First-principles data

* monoclinic Zr3GeP (space group Cm, #8), Cm-type order, 50% pairs of dissimilar atoms: DFT-HSE06 (remark: doubtful: it includes the strain energy of another functional's geometry) formation energy -0.97 eV/atom
* monoclinic C7H6P2 (space group P21, #4): r2SCAN+D3(BJ) formation energy 0.04 eV/atom